the •Ge≡O3 defect near the GeO2/Ge(001) interface (3.7 Å into the amorphous GeO2 from interface 2, total charge 0, reaction: Ge-H + HCl → Ge-Cl + H2) was studied in RPBE (remark: one path at one site in one model; an end point may not be fully relaxed; not checked against measurements), where its energy of the activated complex (ref. charge-neutral passivated site alone and free HCl) equals 2.86 eV, its energy of the final configuration relative to an isolated uncharged passivated centre and one HCl molecule in vacuum equals 1.20 eV and its reaction energy from isolated reactants to isolated products equals 0.62 eV.